amorphous In-Zn-O with In:Zn = 1:3, O atom (bonded to 2 In and 2 Zn; to 2 In and 1 Zn without the defect; 2.69 Å from the defect) at an O vacancy holding two H (charge +2; as one H on metal and a hydroxyl; the missing O was bonded to 3 In and 1 Zn; nearest metals Zn at 1.7 Å, In at 2.0 Å, In at 2.6 Å, In at 3.0 Å and In at 3.6 Å)
functional: HSE06 on r2SCAN geometries
remark: such values missed their lab check; a learned potential made the glass; the sign means little, as η is near 1
NQCC C_Q for ¹⁷O: 2.41 MHz

amorphous multicomponent oxide with In, Ga and Zn cations in a mole ratio of 2:3:1, O atom (bonded to 2 In and 1 Ga; 3.38 Å from the defect) at interstitial H (charge +1; as a hydroxyl; nearest metals Ga at 2.5 Å, In at 2.6 Å, In at 2.8 Å, In at 2.8 Å and In at 3.1 Å)
functional: r2SCAN
remark: such values missed their lab check; a learned potential made the glass
NQCC C_Q for ¹⁷O: 5.26 MHz
asymmetry parameter η of the electric field gradient tensor: 0.45

amorphous Ga-Zn oxide (Ga:Zn = 2:1), O atom (bonded to 3 Ga; 2.81 Å from the defect) at an O vacancy (charge +2; the missing O was bonded to 2 Ga and 1 Zn; nearest metals Zn at 2.2 Å, Ga at 2.7 Å, Ga at 3.3 Å, Ga at 3.5 Å and Zn at 3.5 Å)
functional: r2SCAN
remark: such values missed their lab check; a learned potential made the glass
NQCC C_Q for ¹⁷O: 6.06 MHz
asymmetry parameter η of the electric field gradient tensor: 0.28

amorphous In-Ga-Zn oxide (In:Ga:Zn = 2:1:3), O atom (bonded to 1 Ga and 2 Zn; 2.83 Å from the defect) at an O vacancy holding one H (charge -1; as H on metal; the missing O was bonded to 1 Ga and 3 Zn; nearest metals Ga at 1.8 Å, Zn at 1.9 Å, Zn at 2.5 Å, Zn at 2.9 Å and Zn at 3.3 Å)
functional: r2SCAN
remark: such values missed their lab check; a learned potential made the glass; it may ionize in a larger cell; metals trap two of the electrons, and in HSE06 such forms are almost never as stable as charge +1
NQCC C_Q for ¹⁷O: 3.84 MHz
asymmetry parameter η of the electric field gradient tensor: 0.53

amorphous Ga-Zn-O with Ga:Zn = 1:5, O atom (bonded to 1 Ga and 2 Zn at 1.80 to 1.90 Å), defect-free, quenched sample 3
functional: r2SCAN
remark: such values missed their lab check; a learned potential made the glass
NQCC C_Q for ¹⁷O: 4.52 MHz
asymmetry parameter η of the electric field gradient tensor: 0.21

amorphous In-Ga-Zn oxide (In:Ga:Zn = 2:1:2), O atom (bonded to 1 In, 1 Ga and 1 Zn; to 2 In, 1 Ga and 1 Zn without the defect; 2.66 Å from the defect) at interstitial H (charge +1; as a hydroxyl; nearest metals Zn at 2.4 Å, Zn at 2.5 Å, Zn at 2.5 Å, In at 2.6 Å and In at 3.0 Å)
functional: LAK on r2SCAN geometries
remark: such values missed their lab check; a learned potential made the glass; includes a lasting rearrangement of the glass
NQCC C_Q for ¹⁷O: 4.28 MHz

amorphous multicomponent oxide with In, Ga and Zn cations in a mole ratio of 5:1:6, O atom (bonded to 1 Ga and 3 Zn at 1.82 to 2.09 Å), defect-free, quenched sample 7
functional: HSE06 on r2SCAN geometries
remark: such values missed their lab check; a learned potential made the glass
NQCC C_Q for ¹⁷O: -3.76 MHz

amorphous In-Ga-O with In:Ga = 3:1, O atom (neighbours Ga at 1.91 Å (which has 5 O), In at 2.07 Å (5 O), In at 2.17 Å (5 O); 2.17 Å from the defect) at an O vacancy (charge 0; the missing O was bonded to 3 In and 1 Ga; nearest metals In at 1.8 Å, In at 2.0 Å, Ga at 2.1 Å, In at 2.7 Å and Ga at 3.7 Å)
functional: LAK on r2SCAN geometries
remark: such values missed their lab check; a learned potential made the glass; it may ionize in a larger cell
NQCC C_Q for ¹⁷O: 5.93 MHz
asymmetry parameter η of the electric field gradient tensor: 0.28

amorphous Ga-Zn-O with Ga:Zn = 1:2, O atom (bonded to 2 Ga and 1 Zn at 1.84 to 1.94 Å), defect-free, quenched sample 7
functional: r2SCAN
remark: such values missed their lab check; a learned potential made the glass
NQCC C_Q for ¹⁷O: 5.06 MHz
asymmetry parameter η of the electric field gradient tensor: 0.41

amorphous In-Zn-O with In:Zn = 2:1, O atom (bonded to 4 In at 2.14 to 2.22 Å), defect-free, quenched sample 4
functional: r2SCAN
remark: such values missed their lab check; a learned potential made the glass
NQCC C_Q for ¹⁷O: -1.46 MHz
asymmetry parameter η of the electric field gradient tensor: 0.57

amorphous In-Zn-O with In:Zn = 1:2, O atom (bonded to 2 In and 2 Zn; 1.74 Å from the defect) at interstitial H (charge +1; as a hydroxyl; nearest metals Zn at 2.3 Å, Zn at 2.4 Å, In at 2.5 Å, Zn at 2.5 Å and Zn at 2.6 Å)
functional: r2SCAN
remark: such values missed their lab check; a learned potential made the glass
NQCC C_Q for ¹⁷O: 2.16 MHz
asymmetry parameter η of the electric field gradient tensor: 0.23

amorphous InGaZnO4 quenched at 3 K/ps, O atom (bonded to 2 In, 1 Ga and 1 Zn; 3.07 Å from the defect) at an O vacancy with one H 2.1 Å away (charge -1; as H on metal; the missing O was bonded to 2 In, 1 Ga and 1 Zn; the metals nearest to the vacant site are In at 1.3 Å, In at 2.1 Å, Ga at 2.3 Å, Zn at 2.7 Å and Ga at 3.4 Å)
functional: r2SCAN
remark: such values missed their lab check; a learned potential made the glass; metals trap two of the electrons, and in HSE06 such forms are almost never as stable as charge +1
NQCC C_Q for ¹⁷O: -2.94 MHz
asymmetry parameter η of the electric field gradient tensor: 0.84

amorphous In-Ga-O with In:Ga = 1:5, O atom (bonded to 1 In and 2 Ga; 2.82 Å from the defect) at interstitial H (charge -1; as H on metal; nearest metals Ga at 1.6 Å, Ga at 2.3 Å, Ga at 2.4 Å, Ga at 2.9 Å and In at 3.2 Å)
functional: LAK on r2SCAN geometries
remark: such values missed their lab check; a learned potential made the glass; usually not the lowest form at this charge
NQCC C_Q for ¹⁷O: 5.69 MHz

amorphous Ga-Zn-O with Ga:Zn = 5:1, O atom (bonded to 3 Ga; 3.98 Å from the defect) at an O vacancy holding two H (charge +2; as one H on metal and a hydroxyl; the missing O was bonded to 3 Ga; nearest metals Ga at 1.8 Å, Ga at 2.0 Å, Ga at 2.2 Å, Ga at 3.1 Å and Zn at 3.6 Å)
functional: HSE06 on r2SCAN geometries
remark: such values missed their lab check; a learned potential made the glass
NQCC C_Q for ¹⁷O: 5.30 MHz

amorphous Ga-Zn oxide (Ga:Zn = 1:1), O atom (bonded to 1 Ga and 2 Zn; 2.83 Å from the defect) at interstitial H (charge -1; as H on metal; nearest metals Zn at 1.6 Å, Zn at 1.8 Å, Ga at 3.1 Å, Ga at 3.1 Å and Zn at 3.3 Å)
functional: HSE06 on r2SCAN geometries
remark: such values missed their lab check; a learned potential made the glass; usually not the lowest form at this charge
NQCC C_Q for ¹⁷O: 4.70 MHz

amorphous In2O3 (a-In2O3), O atom (bonded to 3 In; to 4 In without the defect; 3.37 Å from the defect) at an O vacancy (charge +2; the missing O was bonded to 4 In; nearest metals In at 2.5 Å, In at 2.5 Å, In at 2.5 Å, In at 2.7 Å and In at 3.5 Å)
functional: LAK on r2SCAN geometries
remark: such values missed their lab check; a learned potential made the glass
NQCC C_Q for ¹⁷O: 4.84 MHz